WC predicts that MgMoSe₄ in P2/c has a volume per atom of 22.9 Å3/atom. PET-MAD-S 1.6 (machine-learned potential) gives AgInMg₂Se₄ in Cm (remark: without LO-TO splitting) a maximum zone-center phonon frequency (no LO-TO splitting) of 306 cm^-1. r2SCAN+SOC gives Ac₂H₄S in R3̄m a volume per atom of 16.6 Å3/atom. PBEsol predicts that sinoite (N₂OSi₂) has a lowest q = 0 optical phonon frequency ν_opt (minus sign if imaginary) of 175.2 cm^-1, a mean κ_lat (T = 300 K) of 75.85 W/(m K) and a κl,avg (300 K, no isotope scattering) of 77.01 W/(m K).